DFT results

Q: What does G0W0 with spin-orbit coupling give for CsScO₂ [Fd3̄m]?
A: The calculated band gap Eg is 5.2 eV.

Task: estimate the r2SCAN+rVV10 result for the (0001) surface of Mg2Al2TeSe4 [P-3m1].
Answer: surface formation energy 0.1 J/m^2